DFT results

ScPtIn (space group P-62m, no. 189) by r2SCAN -> mass density 10.12 g/cm3, energy above the lowest-energy combination of other phases -31 meV atom⁻¹, cohesive energy 5.06 eV/atom, DOS at the Fermi level 0.75 per eV per atom
MgB2O4 (space group Pbcn) by r2SCAN -> mass density 2.69 g/cm3, energy above the lowest-energy combination of other phases 67 meV atom⁻¹, cohesive energy 6.30 eV/atom